DFT results

Within HSE06, Cs2PbO3 [Cmcm] is found to have a calculated band gap of 2.9 eV.